Simulation summary

[r²SCAN] amorphous form of InGaZnO4, O atom (bonded to 2 In and 1 Ga; to 2 In, 1 Ga and 1 Zn without the defect; 2.59 Å from the defect) at an O vacancy holding one H (charge -1; as H on metal; the missing O was bonded to 1 In, 2 Ga and 1 Zn; nearest metals Zn at 1.8 Å, Ga at 2.2 Å, Ga at 2.4 Å, In at 2.5 Å and Ga at 2.9 Å) (remark: not checked against measurements; a learned potential made the glass; it may ionize in a larger cell; metals trap two of the electrons, and in HSE06 such forms are almost never as stable as charge +1; includes a lasting rearrangement of the glass; without the cell's charged background, about 0.2 eV higher per unit of positive charge; with the core hole its sign may differ): initial-state ΔBE(O 1s) vs. the O mean in the defect-free film = 0.07 eV, O 1s binding energy shift in the initial-state approximation, relative to the same atom without the defect = 0.27 eV
[r²SCAN] amorphous In-Ga-Zn oxide (In:Ga:Zn = 4:2:3), O atom (neighbours Ga at 1.81 Å (which has 4 O), Zn at 1.92 Å (4 O), In at 2.23 Å (5 O); 3.45 Å from the defect) at an O vacancy (charge 0; the missing O was bonded to 2 In and 2 Zn; nearest metals In at 1.7 Å, In at 2.2 Å, Zn at 2.2 Å, Zn at 2.6 Å and In at 3.4 Å) (remark: not checked against measurements; a learned potential made the glass; with the core hole its sign may differ): initial-state ΔBE(O 1s) vs. the O mean in the defect-free film = -0.24 eV, O 1s binding energy shift in the initial-state approximation, relative to the same atom without the defect = -0.66 eV
[r²SCAN] amorphous In-Ga-Zn oxide (In:Ga:Zn = 1:3:6), O atom (bonded to 4 Zn; 2.96 Å from the defect) at an O vacancy holding two H (charge 0; as two H on metals; the missing O was bonded to 1 Ga and 3 Zn; nearest metals Ga at 1.9 Å, Zn at 2.0 Å, Zn at 2.0 Å, Zn at 2.3 Å and Ga at 3.4 Å) (remark: not checked against measurements; a learned potential made the glass; with the core hole its sign may differ): initial-state ΔBE(O 1s) vs. the O mean in the defect-free film = 0.43 eV, O 1s binding energy shift in the initial-state approximation, relative to the same atom without the defect = -0.25 eV
[r²SCAN] amorphous oxide with a metal composition of In:Ga:Zn = 1:4:1, O atom (bonded to 4 Ga; 3.02 Å from the defect) at interstitial H (charge +1; as a hydroxyl; nearest metals Ga at 2.4 Å, Ga at 2.5 Å, Ga at 2.6 Å, Ga at 2.6 Å and In at 2.7 Å) (remark: not checked against measurements; a learned potential made the glass; without the cell's charged background, about 0.2 eV higher per unit of positive charge; with the core hole its sign may differ): initial-state ΔBE(O 1s) vs. the O mean in the defect-free film = 0.28 eV, O 1s binding energy shift in the initial-state approximation, relative to the same atom without the defect = 0.17 eV
[r²SCAN] amorphous oxide with a metal composition of In:Ga:Zn = 2:1:2, O atom (neighbours Ga at 1.83 Å (which has 4 O), Ga at 1.86 Å (5 O), Zn at 2.11 Å (5 O); 3.39 Å from the defect) at an O vacancy (charge 0; the missing O was bonded to 2 In and 2 Zn; nearest metals In at 2.0 Å, In at 2.2 Å, Zn at 2.6 Å, Zn at 3.1 Å and In at 3.7 Å) (remark: not checked against measurements; a learned potential made the glass; it may ionize in a larger cell; with the core hole its sign may differ): initial-state ΔBE(O 1s) vs. the O mean in the defect-free film = -0.40 eV, O 1s binding energy shift in the initial-state approximation, relative to the same atom without the defect = -0.41 eV
[r²SCAN] amorphous oxide with a metal composition of In:Ga:Zn = 3:1:1, O atom (bonded to 3 In and 1 Zn; 3.93 Å from the defect) at interstitial H (charge -1; as H on metal; nearest metals Zn at 1.7 Å, In at 1.9 Å, Zn at 2.3 Å, In at 2.7 Å and In at 3.3 Å) (remark: not checked against measurements; a learned potential made the glass; usually not the lowest form at this charge; includes a lasting rearrangement of the glass; without the cell's charged background, about 0.2 eV higher per unit of positive charge; with the core hole its sign may differ): initial-state ΔBE(O 1s) vs. the O mean in the defect-free film = 0.00 eV, O 1s binding energy shift in the initial-state approximation, relative to the same atom without the defect = 0.00 eV
[r²SCAN] amorphous ternary oxide containing gallium and zinc in a mole ratio of 1 to 1, O atom (bonded to 1 Ga and 3 Zn; 2.93 Å from the defect) at an O vacancy (charge 0; the missing O was bonded to 2 Ga and 2 Zn; nearest metals Ga at 1.4 Å, Ga at 1.6 Å, Zn at 2.3 Å, Zn at 2.8 Å and Zn at 2.9 Å) (remark: not checked against measurements; a learned potential made the glass; with the core hole its sign may differ): initial-state ΔBE(O 1s) vs. the O mean in the defect-free film = 0.32 eV, O 1s binding energy shift in the initial-state approximation, relative to the same atom without the defect = 0.12 eV
[r²SCAN] amorphous oxide with a metal composition of In:Ga:Zn = 1:1:4, O atom (bonded to 2 In and 1 Zn; 3.78 Å from the defect) at interstitial H (charge +1; as a hydroxyl; nearest metals Zn at 2.3 Å, Zn at 2.4 Å, Zn at 2.5 Å, Zn at 2.6 Å and In at 2.7 Å) (remark: not checked against measurements; a learned potential made the glass; without the cell's charged background, about 0.2 eV higher per unit of positive charge; with the core hole its sign may differ): initial-state ΔBE(O 1s) vs. the O mean in the defect-free film = 0.03 eV, O 1s binding energy shift in the initial-state approximation, relative to the same atom without the defect = 0.19 eV
[r²SCAN] amorphous In-Ga oxide (In:Ga = 1:5), O atom (bonded to 3 Ga; 2.81 Å from the defect) (the lower in shift of 2 such) at interstitial H (charge +1; as a hydroxyl; nearest metals Ga at 2.5 Å, Ga at 2.5 Å, Ga at 2.7 Å, Ga at 2.8 Å and Ga at 3.1 Å) (remark: not checked against measurements; a learned potential made the glass; without the cell's charged background, about 0.2 eV higher per unit of positive charge; with the core hole its sign may differ): initial-state ΔBE(O 1s) vs. the O mean in the defect-free film = 0.11 eV, O 1s binding energy shift in the initial-state approximation, relative to the same atom without the defect = 0.09 eV
[r²SCAN] amorphous oxide with a metal composition of In:Ga:Zn = 1:1:2, O atom (bonded to 2 In, 1 Ga and 1 Zn; to 2 In and 1 Ga without the defect; 2.70 Å from the defect) at an O vacancy holding two H (charge 0; as two H on metals; the missing O was bonded to 1 In and 3 Zn; nearest metals Zn at 1.8 Å, In at 2.1 Å, Zn at 2.1 Å, Zn at 2.6 Å and Zn at 3.5 Å) (remark: not checked against measurements; a learned potential made the glass; with the core hole its sign may differ): initial-state ΔBE(O 1s) vs. the O mean in the defect-free film = 0.07 eV, O 1s binding energy shift in the initial-state approximation, relative to the same atom without the defect = 0.14 eV
[r²SCAN] amorphous ternary oxide containing gallium and zinc in a mole ratio of 5 to 1, O atom (bonded to 2 Ga; 3.14 Å from the defect) at an O vacancy (charge 0; the missing O was bonded to 3 Ga; nearest metals Ga at 1.5 Å, Ga at 1.6 Å, Ga at 2.2 Å, Ga at 3.4 Å and Ga at 3.7 Å) (remark: not checked against measurements; a learned potential made the glass; with the core hole its sign may differ): initial-state ΔBE(O 1s) vs. the O mean in the defect-free film = -0.83 eV, O 1s binding energy shift in the initial-state approximation, relative to the same atom without the defect = 0.08 eV
[r²SCAN] amorphous oxide with a metal composition of In:Ga:Zn = 2:3:1, O atom (bonded to 2 In and 1 Ga; 3.23 Å from the defect) at interstitial H (charge -1; as a hydroxyl; nearest metals Zn at 2.4 Å, In at 2.5 Å, In at 2.5 Å, In at 2.6 Å and In at 2.9 Å) (remark: not checked against measurements; a learned potential made the glass; metals trap two of the electrons, and in HSE06 such forms are almost never as stable as charge +1; includes a lasting rearrangement of the glass; without the cell's charged background, about 0.2 eV higher per unit of positive charge; with the core hole its sign may differ): initial-state ΔBE(O 1s) vs. the O mean in the defect-free film = -0.17 eV, O 1s binding energy shift in the initial-state approximation, relative to the same atom without the defect = 0.10 eV
[r²SCAN] amorphous ternary oxide containing indium and gallium in a mole ratio of 3 to 1, O atom (bonded to 3 In and 1 Ga; 2.91 Å from the defect) (the lower in shift of 2 such) at an O vacancy holding one H (charge +1; as H on metal; the missing O was bonded to 3 In and 1 Ga; nearest metals In at 2.0 Å, In at 2.2 Å, In at 2.3 Å, Ga at 2.9 Å and In at 3.7 Å) (remark: not checked against measurements; a learned potential made the glass; without the cell's charged background, about 0.2 eV higher per unit of positive charge; with the core hole its sign may differ): initial-state ΔBE(O 1s) vs. the O mean in the defect-free film = 0.03 eV, O 1s binding energy shift in the initial-state approximation, relative to the same atom without the defect = 0.27 eV
[r²SCAN] amorphous In-Ga-Zn oxide (In:Ga:Zn = 3:2:1), O atom (bonded to 4 In; 3.47 Å from the defect) at interstitial H (charge -1; as H on metal; nearest metals In at 1.9 Å, In at 1.9 Å, Zn at 2.7 Å, In at 3.2 Å and In at 3.3 Å) (remark: not checked against measurements; a learned potential made the glass; usually not the lowest form at this charge; without the cell's charged background, about 0.2 eV higher per unit of positive charge; with the core hole its sign may differ): initial-state ΔBE(O 1s) vs. the O mean in the defect-free film = -0.33 eV, O 1s binding energy shift in the initial-state approximation, relative to the same atom without the defect = -0.03 eV
[r²SCAN] amorphous ternary oxide containing gallium and zinc in a mole ratio of 2 to 1, O atom (bonded to 2 Ga and 1 Zn; 3.05 Å from the defect) at an O vacancy holding two H (charge +2; as one H on metal and a hydroxyl; the missing O was bonded to 3 Ga; nearest metals Ga at 1.6 Å, Ga at 2.0 Å, Ga at 2.3 Å, Zn at 3.1 Å and Ga at 3.2 Å) (remark: not checked against measurements; a learned potential made the glass; without the cell's charged background, about 0.2 eV higher per unit of positive charge; with the core hole its sign may differ): initial-state ΔBE(O 1s) vs. the O mean in the defect-free film = 0.24 eV, O 1s binding energy shift in the initial-state approximation, relative to the same atom without the defect = 0.07 eV
[r²SCAN] amorphous oxide with a metal composition of In:Ga:Zn = 1:2:1, O atom (bonded to 2 Ga and 1 Zn; to 3 Ga and 1 Zn without the defect; 1.68 Å from the defect) at an O vacancy holding two H (charge +2; as one H on metal and a hydroxyl; the missing O was bonded to 2 In, 1 Ga and 1 Zn; nearest metals Zn at 2.0 Å, Ga at 2.1 Å, In at 2.5 Å, In at 2.9 Å and Ga at 3.2 Å) (remark: not checked against measurements; a learned potential made the glass; without the cell's charged background, about 0.2 eV higher per unit of positive charge; with the core hole its sign may differ): initial-state ΔBE(O 1s) vs. the O mean in the defect-free film = 0.43 eV, O 1s binding energy shift in the initial-state approximation, relative to the same atom without the defect = 0.40 eV
[r²SCAN] amorphous In-Ga-Zn oxide (In:Ga:Zn = 2:2:1), O atom (neighbours Ga at 1.84 Å (which has 4 O), In at 2.17 Å (6 O), In at 2.22 Å (6 O)), defect-free, quenched sample 3 (remark: not checked against measurements; a learned potential made the glass): initial-state ΔBE(O 1s) vs. the O mean in the defect-free film = -0.23 eV
[PBEsol on r²SCAN geometries] amorphous ZrO2 between TiN(001) electrodes with 5.2 more O per nm², model's only O atom bonded to three Zr and one Ti in the amorphous ZrO2 in a stack (remark: atoms' shifts narrowly missed their lab check; one small model of the interface; the shift's zero is unsure by a few tenths of an eV): initial-state O 1s binding-energy shift (relative to the mean line 3 to 5.5 Å from the metal in the amorphous ZrO2) = 0.68 eV
[r²SCAN] amorphous oxide with a metal composition of In:Ga:Zn = 5:1:3, O atom (bonded to 3 In; 1.78 Å from the defect) at interstitial H (charge -1; as a hydroxyl; nearest metals Zn at 2.3 Å, Zn at 2.6 Å, Zn at 2.6 Å, In at 2.7 Å and Ga at 3.0 Å) (remark: not checked against measurements; a learned potential made the glass; it may ionize in a larger cell; metals trap two of the electrons, and in HSE06 such forms are almost never as stable as charge +1; without the cell's charged background, about 0.2 eV higher per unit of positive charge; with the core hole its sign may differ): initial-state ΔBE(O 1s) vs. the O mean in the defect-free film = -0.64 eV, O 1s binding energy shift in the initial-state approximation, relative to the same atom without the defect = 0.16 eV
[r²SCAN] amorphous oxide with a metal composition of In:Ga:Zn = 5:1:6, O atom (bonded to 2 In and 2 Zn; 3.83 Å from the defect) at interstitial H (charge -1; as a hydroxyl; nearest metals Zn at 2.4 Å, Ga at 2.5 Å, Zn at 2.6 Å, In at 2.8 Å and In at 3.0 Å) (remark: not checked against measurements; a learned potential made the glass; it may ionize in a larger cell; metals trap two of the electrons, and in HSE06 such forms are almost never as stable as charge +1; without the cell's charged background, about 0.2 eV higher per unit of positive charge; with the core hole its sign may differ): initial-state ΔBE(O 1s) vs. the O mean in the defect-free film = -0.25 eV, O 1s binding energy shift in the initial-state approximation, relative to the same atom without the defect = -0.29 eV
[r²SCAN] amorphous ternary oxide containing indium and gallium in a mole ratio of 1 to 1, O atom (bonded to 2 In and 2 Ga; 3.06 Å from the defect) at an O vacancy holding one H (charge -1; as H on metal; the missing O was bonded to 1 In and 2 Ga; nearest metals In at 1.5 Å, Ga at 1.7 Å, Ga at 2.7 Å, Ga at 3.5 Å and In at 3.7 Å) (remark: not checked against measurements; a learned potential made the glass; metals trap two of the electrons, and in HSE06 such forms are almost never as stable as charge +1; without the cell's charged background, about 0.2 eV higher per unit of positive charge; with the core hole its sign may differ): initial-state ΔBE(O 1s) vs. the O mean in the defect-free film = 0.28 eV, O 1s binding energy shift in the initial-state approximation, relative to the same atom without the defect = -0.20 eV
[r²SCAN] amorphous ternary oxide containing indium and zinc in a mole ratio of 1 to 5, O atom (bonded to 1 In and 3 Zn; 3.65 Å from the defect) at interstitial H (charge -1; as a hydroxyl; nearest metals Zn at 2.3 Å, Zn at 2.3 Å, In at 2.5 Å, Zn at 2.6 Å and Zn at 2.6 Å) (remark: not checked against measurements; a learned potential made the glass; it may ionize in a larger cell; metals trap two of the electrons, and in HSE06 such forms are almost never as stable as charge +1; includes a lasting rearrangement of the glass; without the cell's charged background, about 0.2 eV higher per unit of positive charge; with the core hole its sign may differ): initial-state ΔBE(O 1s) vs. the O mean in the defect-free film = 0.06 eV, O 1s binding energy shift in the initial-state approximation, relative to the same atom without the defect = -0.02 eV
[r²SCAN] amorphous ternary oxide containing gallium and zinc in a mole ratio of 1 to 2, O atom (bonded to 1 Ga and 2 Zn; 2.95 Å from the defect) at an O vacancy holding two H (charge +2; as one H on metal and a hydroxyl; the missing O was bonded to 2 Ga and 1 Zn; nearest metals Ga at 1.8 Å, Ga at 1.9 Å, Zn at 2.3 Å, Zn at 2.7 Å and Zn at 3.6 Å) (remark: not checked against measurements; a learned potential made the glass; without the cell's charged background, about 0.2 eV higher per unit of positive charge; with the core hole its sign may differ): initial-state ΔBE(O 1s) vs. the O mean in the defect-free film = -0.32 eV, O 1s binding energy shift in the initial-state approximation, relative to the same atom without the defect = 0.21 eV
[r²SCAN] amorphous In-Ga-Zn oxide (In:Ga:Zn = 2:1:1), O atom (neighbours Ga at 1.84 Å (which has 4 O), Zn at 1.92 Å (4 O), In at 2.17 Å (6 O), In at 2.59 Å (5 O); 2.63 Å from the defect) at an O vacancy (charge 0; the missing O was bonded to 2 In and 1 Ga; nearest metals In at 1.6 Å, In at 1.8 Å, In at 2.7 Å, Ga at 2.8 Å and Ga at 3.4 Å) (remark: not checked against measurements; a learned potential made the glass; with the core hole its sign may differ): initial-state ΔBE(O 1s) vs. the O mean in the defect-free film = 0.39 eV, O 1s binding energy shift in the initial-state approximation, relative to the same atom without the defect = 0.61 eV
[r²SCAN] amorphous In-Ga-Zn oxide (In:Ga:Zn = 2:1:3), O atom (bonded to 1 In and 3 Zn; 3.91 Å from the defect) at an O vacancy holding one H (charge +1; as H on metal; the missing O was bonded to 1 In, 2 Ga and 1 Zn; nearest metals Ga at 1.8 Å, Zn at 2.0 Å, Ga at 2.3 Å, In at 2.6 Å and In at 3.3 Å) (remark: not checked against measurements; a learned potential made the glass; without the cell's charged background, about 0.2 eV higher per unit of positive charge; with the core hole its sign may differ): initial-state ΔBE(O 1s) vs. the O mean in the defect-free film = -0.37 eV, O 1s binding energy shift in the initial-state approximation, relative to the same atom without the defect = 0.08 eV
[r²SCAN] amorphous ternary oxide containing gallium and zinc in a mole ratio of 1 to 5, O atom (bonded to 4 Zn; 3.07 Å from the defect) at an O vacancy holding one H (charge +1; as H on metal; the missing O was bonded to 1 Ga and 3 Zn; nearest metals Zn at 1.5 Å, Zn at 2.1 Å, Zn at 2.1 Å, Ga at 2.4 Å and Zn at 3.4 Å) (remark: not checked against measurements; a learned potential made the glass; without the cell's charged background, about 0.2 eV higher per unit of positive charge; with the core hole its sign may differ): initial-state ΔBE(O 1s) vs. the O mean in the defect-free film = 0.44 eV, O 1s binding energy shift in the initial-state approximation, relative to the same atom without the defect = 0.12 eV
[r²SCAN] amorphous form of In2O3, O atom (bonded to 3 In; to 4 In without the defect; 2.58 Å from the defect) at an O vacancy holding one H (charge +1; as H on metal; the missing O was bonded to 4 In; nearest metals In at 1.8 Å, In at 2.6 Å, In at 2.6 Å, In at 3.6 Å and In at 3.6 Å) (remark: not checked against measurements; a learned potential made the glass; includes a lasting rearrangement of the glass; without the cell's charged background, about 0.2 eV higher per unit of positive charge; with the core hole its sign may differ): initial-state ΔBE(O 1s) vs. the O mean in the defect-free film = 0.16 eV, O 1s binding energy shift in the initial-state approximation, relative to the same atom without the defect = -0.32 eV
[r²SCAN] amorphous ternary oxide containing indium and zinc in a mole ratio of 5 to 1, O atom (bonded to 3 In; 3.65 Å from the defect) at interstitial H (charge -1; as H on metal; nearest metals In at 1.9 Å, In at 2.0 Å, In at 2.7 Å, In at 2.9 Å and In at 3.4 Å) (remark: not checked against measurements; a learned potential made the glass; usually not the lowest form at this charge; includes a lasting rearrangement of the glass; without the cell's charged background, about 0.2 eV higher per unit of positive charge; with the core hole its sign may differ): initial-state ΔBE(O 1s) vs. the O mean in the defect-free film = -0.32 eV, O 1s binding energy shift in the initial-state approximation, relative to the same atom without the defect = 0.12 eV